Computed values

Q: What does MS2 give for the (001) surface of rock-salt AlAs [Fm-3m] (10.5 Å film) (remark: doubtful: it includes the strain energy of another functional's geometry)?
A: The specific surface energy is 0.47 J m-2.

Q: What does optB88-vdW give for δ-HfN?
A: The density of states within about 0.4 eV of the Fermi energy is 0.300 states/eV per atom.